Calculated properties

Q: What does r²SCAN give for TmNiSb (space group No. 216)?
A: The peak electromechanical coupling k² of the shear thickness mode is 0.9 %, the highest transverse thin-film piezoelectric coefficient e_31,f is 0.36 C/m2 and the energy harvesting figure of merit in the optimum orientation is 0.76 GPa.

Task: estimate the r²SCAN+SOC result for electrons in GeSiSe3 (space group C2/m) (remark: The undoped crystal's own electrons and holes change the coefficient by 10 μV/K or more up to 10¹⁸ per cm³ at 900 K, and the second set's often at heavier doping and lower temperature too. Those values hang on the gap, and on giving electrons and holes the same relaxation time. r2SCAN usually makes a gap too narrow. HSE06 gives these bands a gap of 1.55 eV).
Answer: (PF/τ)_max (300 K, abs(S) ≥ 100 μV/K) 5.0 ×10¹⁰ W/(m K² s) and (PF/τ)_max (600 K, abs(S) ≥ 100 μV/K) 14 ×10¹⁰ W/(m K² s)